First-principles data

PBEsol ΔSCF on r²SCAN+rVV10 geometries gives an F atom (in F3S; bonded to S, and to Hf of the surface; F-S 1.86 Å, F-surface Hf 2.26 Å) of reacted SF4 (split into F3S (on Hf and O) and F (on Hf)) on bare monoclinic HfO2(-111) (coverage 0.76 per nm²) (remark: its lab check passed, but had no case like this; other products may be lower) a F 1s core-level binding energy (CLBE, from the surface's pre-adsorption vacuum level, aligned to one measured peak) of 690.65 eV.